First-principles data

GGA-PBE run on cubic Gd2CuZn (No. 225) finished: compression modulus = 59 GPa
r²SCAN run on monoclinic NaTa3BS4 (No. 6), no spin finished: D_calc = 7.09 g/cc, E_coh = 6.01 eV atom⁻¹, Fermi-level density of states = 0.25 per eV per atom